## LaCu2Sb2Se2O4 (I4/mmm), Au_Cu, substitution level 1/8
optB88-vdW+U results
electronic DOS in a window of about ±0.4 eV centered on the Fermi energy: 0.249 states/eV per atom